First-principles data

## θ-Al2O3 (C2/m), F on O's site next to interstitial H, charge 0, at a 3-fold site of O, C1 symmetry
RPBE at r²SCAN's lattice results
length of the shortest H–Al bond at the defect center: 1.603 angstrom
average distance between the defect F atom and 2 neighboring Al atoms: 1.902 angstrom